compound; symmetry; case; method; remark; result; experiment
tantalum nickel sulfide; Cmcm, No. 63; nanosheet, number of layers: 2; r2SCAN; -; work function 5.56 eV; -
zinc-blende aluminum arsenide; F-43m, No. 216; -; PBE; -; "cell length a 5.732 angstrom; ρ 3.593 g/cm^3; mean NN distance 2.482 angstrom; smallest interatomic separation 2.482 angstrom"; a = 5.66 Å (298 K), density = 3.76 g/cm³ (zincblende, calculated from lattice parameter)
(001) nickel tungstate surface; P2/c, No. 13; slab thickness = 9.8 Å; r2SCAN; -; electron affinity (EA) 5.37 eV; -
ClCrO4Sr2; Pbcm, No. 57; Br substituting for Cl, 1 in every 4 substituted; r2SCAN; doubtful: it includes the strain energy of another functional's geometry; ΔE_sub 0.43 eV; -
(110) L10 CuNi surface; -; slab thickness = 3.4 Å; MEAM (force field); -; surface energy per unit area 1.57 J/m²; -
V; -; (110) film, about 11 Å thick; PBE; -; work function 4.77 eV; -
Se4SnTi; P3m1, No. 156; neutral Se monovacancy (site 3 of 4), 24 atoms/cell; r2SCAN; -; calculated ε(lowest unoccupied) − ε(highest occupied) 0.000 eV; -
TlSe; I4/mcm; (101) surface, 10.3 Å film; LAK; -; electron affinity (EA) 4.28 eV; -
(10-11) ilmenite-type lithium niobate surface; -; slab thickness = 4.3 Å; rev-vdW-DF2; -; calculated direct gap E_g,dir 3.285 eV; bulk LiNbO3 (R3c): smallest direct gap = 3.8 eV (single crystal, optical absorption)
rock-salt PbS; Fm-3m; (001) surface, 11.7 Å film; HSE06@PBE; -; electron affinity (EA) 3.02 eV; PbS (Fm-3m): electron affinity = 4.6 eV (300 K)
(111) fcc aluminum surface; -; slab thickness = 11.7 Å; PBE; -; surface energy per unit area 0.82 J/m²; Al (Fm-3m): mean surface energy = 0.98 J/m² (crystal-vapor)
(010) C6Ta5W surface; Cmmm, No. 65; slab thickness = 20.1 Å; PET-OMAD-S (machine-learned potential); -; surface energy per unit area 1.50 J/m²; -